transition-state theory on r2SCAN+rVV10 predicts that a single Cl adatom on monolayer MoSe2 (remark: this method missed its lab check on barriers) has a per-path rate constant for hopping in the lowest-barrier direction at 25 °C of 2.6e+08 s⁻¹, a per-path rate constant for hopping in the lowest-barrier direction at 100 °C of 1.3e+09 s⁻¹, a per-path rate constant for hopping in the lowest-barrier direction at 250 °C of 8.2e+09 s⁻¹ and a per-path rate constant for hopping in the lowest-barrier direction at 400 °C of 2.3e+10 s⁻¹. transition-state theory on r2SCAN+rVV10 gives isolated Ti(ads) on biaxially strained Cu(100) (ε = −3%, compressive) (remark: not checked against measurements) a per-path rate constant for hopping in the lowest-barrier direction at 25 °C of 5.3e+06 s⁻¹, a per-path rate constant for hopping in the lowest-barrier direction at 100 °C of 7.7e+07 s⁻¹, a per-path rate constant for hopping in the lowest-barrier direction at 250 °C of 1.6e+09 s⁻¹ and a per-path rate constant for hopping in the lowest-barrier direction at 400 °C of 9e+09 s⁻¹. transition-state theory on rev-vdW-DF2 with r2SCAN+rVV10's prefactor predicts that a single In adatom on monolayer MoTe2 (remark: the same calculation in r2SCAN+rVV10 missed its lab check on barriers; the program warned about an electronic state; only a scale, as the barrier is under 3 kT) has a per-path rate constant for hopping in the lowest-barrier direction at 100 °C of 1.1e+11 s⁻¹, a per-path rate constant for hopping in the lowest-barrier direction at 250 °C of 2.4e+11 s⁻¹ and a per-path rate constant for hopping in the lowest-barrier direction at 400 °C of 3.6e+11 s⁻¹. transition-state theory on PBEsol predicts that a Zn monomer on Rh(110) (remark: the same calculation in r2SCAN+rVV10 missed its lab check on barriers) has a per-path rate constant for hopping in the lowest-barrier direction at 25 °C of 1.7e+06 s⁻¹, a per-path rate constant for hopping in the lowest-barrier direction at 100 °C of 2.9e+07 s⁻¹, a per-path rate constant for hopping in the lowest-barrier direction at 250 °C of 7.1e+08 s⁻¹ and a per-path rate constant for hopping in the lowest-barrier direction at 400 °C of 4.3e+09 s⁻¹. transition-state theory on HSE06//r2SCAN+rVV10 with r2SCAN+rVV10's prefactor predicts that a lone Zn ad-atom directly on GaAs(110), with no layer in between (remark: the same calculation in r2SCAN+rVV10 missed its lab check on barriers) has a per-path rate constant for hopping in the lowest-barrier direction at 25 °C of 300 s⁻¹, a per-path rate constant for hopping in the lowest-barrier direction at 100 °C of 32000 s⁻¹, a per-path rate constant for hopping in the lowest-barrier direction at 250 °C of 6.5e+06 s⁻¹ and a per-path rate constant for hopping in the lowest-barrier direction at 400 °C of 1.2e+08 s⁻¹. transition-state theory on HSE06//r2SCAN+rVV10 with r2SCAN+rVV10's prefactor gives a single Ti adatom on monolayer h-BN (remark: the same calculation in r2SCAN+rVV10 missed its lab check on barriers; only a scale, as the barrier is under 3 kT) a per-path rate constant for hopping in the lowest-barrier direction at 400 °C of 3.2e+11 s⁻¹. transition-state theory on PBEsol with r2SCAN+rVV10's prefactor gives a single Hf adatom on monolayer WS2 (remark: the same calculation in r2SCAN+rVV10 missed its lab check on barriers; a closer site of lower spin may have been missed; the adatom is metastable, as it's lower once it enters or rearranges the surface; assumes that the spin changes freely along the path; functionals disagree on its spin) a per-path rate constant for hopping in the lowest-barrier direction at 25 °C of 28 s⁻¹, a per-path rate constant for hopping in the lowest-barrier direction at 100 °C of 4500 s⁻¹, a per-path rate constant for hopping in the lowest-barrier direction at 250 °C of 1.5e+06 s⁻¹ and a per-path rate constant for hopping in the lowest-barrier direction at 400 °C of 3.6e+07 s⁻¹. transition-state theory on RPBE with r2SCAN+rVV10's prefactor predicts that an In monomer on Ta(100) (remark: the same calculation in r2SCAN+rVV10 missed its lab check on barriers) has a per-path rate constant for hopping in the lowest-barrier direction at 25 °C of 2.7 s⁻¹, a per-path rate constant for hopping in the lowest-barrier direction at 100 °C of 710 s⁻¹, a per-path rate constant for hopping in the lowest-barrier direction at 250 °C of 420000 s⁻¹ and a per-path rate constant for hopping in the lowest-barrier direction at 400 °C of 1.4e+07 s⁻¹. transition-state theory on rev-vdW-DF2 with r2SCAN+rVV10's prefactor predicts that a single Mo adatom on bare β-Si3N4(0001) (remark: the same calculation in r2SCAN+rVV10 missed its lab check on barriers; the surface is metastable, as it has a lower form) has a per-path rate constant for hopping in the lowest-barrier direction at 25 °C of 5.1e-35 s⁻¹, a per-path rate constant for hopping in the lowest-barrier direction at 100 °C of 1.4e-25 s⁻¹, a per-path rate constant for hopping in the lowest-barrier direction at 250 °C of 7.7e-15 s⁻¹ and a per-path rate constant for hopping in the lowest-barrier direction at 400 °C of 7e-09 s⁻¹. transition-state theory on PBEsol with r2SCAN+rVV10's prefactor gives an isolated Bi adatom on Cl-terminated Si(100)-(2×1) (one Cl per dimer atom) (remark: the same calculation in r2SCAN+rVV10 missed its lab check on barriers; the adatom is metastable, as it's lower once it enters or rearranges the surface; only a scale, as the barrier is under 3 kT) a per-path rate constant for hopping in the lowest-barrier direction at 25 °C of 1.4e+11 s⁻¹, a per-path rate constant for hopping in the lowest-barrier direction at 100 °C of 1.7e+11 s⁻¹, a per-path rate constant for hopping in the lowest-barrier direction at 250 °C of 2.1e+11 s⁻¹ and a per-path rate constant for hopping in the lowest-barrier direction at 400 °C of 2.3e+11 s⁻¹. transition-state theory on PBEsol with r2SCAN+rVV10's prefactor predicts that a F monomer on Ag(110) (remark: the same calculation in r2SCAN+rVV10 missed its lab check on barriers) has a per-path rate constant for hopping in the lowest-barrier direction at 25 °C of 1.3e+11 s⁻¹. transition-state theory on RPBE with r2SCAN+rVV10's prefactor gives a single Al adatom on Al(111) with 25% of the surface-layer atoms replaced by Au (remark: not checked against measurements; the added element's arrangement is assumed) a per-path rate constant for hopping in the lowest-barrier direction at 25 °C of 3.9e+09 s⁻¹, a per-path rate constant for hopping in the lowest-barrier direction at 100 °C of 1.6e+10 s⁻¹, a per-path rate constant for hopping in the lowest-barrier direction at 250 °C of 8.4e+10 s⁻¹ and a per-path rate constant for hopping in the lowest-barrier direction at 400 °C of 2.1e+11 s⁻¹. transition-state theory on PBEsol with r2SCAN+rVV10's prefactor predicts that an isolated W adatom on Mo(110) with 25% Ta in the top layer (remark: not checked against measurements; the added element's arrangement is assumed) has a per-path rate constant for hopping in the lowest-barrier direction at 25 °C of 6.1e-11 s⁻¹, a per-path rate constant for hopping in the lowest-barrier direction at 100 °C of 2e-06 s⁻¹, a per-path rate constant for hopping in the lowest-barrier direction at 250 °C of 0.29 s⁻¹ and a per-path rate constant for hopping in the lowest-barrier direction at 400 °C of 200 s⁻¹. transition-state theory on RPBE with r2SCAN+rVV10's prefactor gives a single In adatom on bare TaC(100) (remark: the same calculation in r2SCAN+rVV10 missed its lab check on barriers) a per-path rate constant for hopping in the lowest-barrier direction at 25 °C of 1.9e+09 s⁻¹, a per-path rate constant for hopping in the lowest-barrier direction at 100 °C of 6.3e+09 s⁻¹ and a per-path rate constant for hopping in the lowest-barrier direction at 250 °C of 2.5e+10 s⁻¹. transition-state theory on rev-vdW-DF2 with r2SCAN+rVV10's prefactor predicts that a single Pb atom adsorbed on monolayer 1T-PtSe2 (remark: the same calculation in r2SCAN+rVV10 missed its lab check on barriers; only a scale, as the barrier is under 3 kT) has a per-path rate constant for hopping in the lowest-barrier direction at 250 °C of 7.1e+10 s⁻¹ and a per-path rate constant for hopping in the lowest-barrier direction at 400 °C of 1.3e+11 s⁻¹.